First-principles data

double perovskite Sr$_2$AlNbO$_6$, Al$_\text{Nb}$ center | r2SCAN with HSE06 band edges | PL band width W(300 K) for electron capture by the -1 state 0.64 eV
orthorhombic CaMnO$_3$, (100) slab, terminated by 2 O, with Ca beneath | r2SCAN+U | out-of-plane displacement of outer oxygen atoms (positive away from the slab centre) -0.14 Å
Zn$_2$Si$_2$SbAs$_3$ in C2, C$_\text{As}$ center, 2b site (0, 0.76, 0.5) | r2SCAN with HSE06 band edges | acceptor level (0/−) above E$_v$ 0.02 eV | acceptor level (0/−) below E$_c$ 1.36 eV
bixbyite In$_2$O$_3$ in Ia$\bar{3}$, Zn$_\text{In}$–F$_\text{O}$ center | HSE06 | binding energy ((F$_\text{O}$-Zn$_\text{In}$)[+] formed from F$_\text{O}$[+] + Zn$_\text{In}$[0], positive means attraction) 0.42 eV | binding energy ((F$_\text{O}$-Zn$_\text{In}$)[0] formed from F$_\text{O}$[+] + Zn$_\text{In}$[−], positive means attraction) 0.73 eV
AgNb2Se4 in P3m1 | r2SCAN+rVV10 | energy per unit area required to peel a layer from the bulk 25.7 meV/Å^2 | exfoliation energy per atom 39 meV per atom | interlayer binding energy for an energetically more favourable stacking 27.9 meV/Å^2 | N(E$_F$) of the monolayer 0.44 per eV per atom | electrostatic potential step across the monolayer 0.01 eV
(Bi$_x$Eu$_{1-x}$)$_2$Te$_3$ (x = 0.9585) in R$\bar{3}$m, random solid solution | r2SCAN+rVV10 | mixing enthalpy -1.2 meV per atom | regular solution parameter Ω -0.073 eV per shared site | total spin moment per atom 0.11 μB/atom | ρ$_{calc}$ 7.55 g/cm3 | relative volume deviation from Vegard's law -0.3 %
FeVTe$_2$ in Pmna | r2SCAN+rVV10 | magnitude of the spin contribution to the iron magnetic moment in the presence of SOC 2.88 Bohr magnetons | magnitude of the spin contribution to the vanadium magnetic moment in the presence of SOC 2.09 Bohr magnetons
ordered Mg$_{0.5}$Cd$_{0.5}$Te in Pmc2$_1$, (010) slab, CdTe-terminated, with MgTe beneath | r2SCAN+rVV10 | scalar surface stress ½ Tr f (positive if tensile) 0.2 N/m
MgCN$_2$ in R$\bar{3}$m, S$_\text{N}$ center, at the defect's most favorable μ limit | r2SCAN with HSE06 band edges | formation energy in the +1 charge state with the Fermi level at the valence band maximum 1.97 eV | formation energy in the 0 charge state with the Fermi level at the valence band maximum 4.78 eV | formation energy in the -1 charge state with the Fermi level at the valence band maximum 7.97 eV | formation energy in the -2 charge state with the Fermi level at the valence band maximum 12.14 eV | formation energy in the -3 charge state with the Fermi level at the valence band maximum 17.19 eV
CdZn$_4$Te$_4$S in Imm2, V$_\text{Te}$ center, 4d position, fractional coordinates 0, 0.1, 0.3 | r2SCAN+rVV10 with HSE06 band edges | transition level (2+/0) above E$_v$ 0.70 eV | transition level (2+/0) below E$_c$ 1.31 eV | transition level (0/2−) above E$_v$ 1.52 eV | transition level (0/2−) below E$_c$ 0.49 eV
ordered Mg$_{0.5}$Zn$_{0.5}$F$_2$ in C2/m | r2SCAN+rVV10 | monolayer EA 3.08 eV | single-layer thickness (outermost atoms, center to center) 1.92 Å | monolayer strain on release from the crystal -0.2 % | basal spacing of the crystal 4.26 Å | min. interlayer contact length 2.93 Å
Rb$_2$Co$_3$S$_4$ in Ibam, (101) slab, S-terminated, with S beneath, from the bulk band edges | r²SCAN | electron affinity 3.56 eV